silicon, substitutional Ge dopant next to a native Si interstitial (Ge_Si–Si_i), charge -1, spin 1/2, about Cs symmetry, nucleus: Si with 4 Si at 2.33 to 2.35 Å, 3.99 Å from the atom with the most spin, mean of 2 alike by r²SCAN on HSE06 geometries (remark: probably depends on the cell's size; sensitive to the k-mesh) → net unpaired spin inside the atomic Voronoi polyhedron 0.009 electrons
4H-silicon carbide, Ti replacing Si (Ti_Si), 4H polytype, charge -1, spin 1/2, on the quasi-cubic site of Si, about C1 symmetry, nucleus: Si with 4 C at 1.84 to 1.91 Å, 3.02 Å from the atom with the most spin by DD-PBE0 on HSE06 geometries (remark: not fully relaxed; sensitive to the k-mesh) → net unpaired spin inside the atomic Voronoi polyhedron 0.010 electrons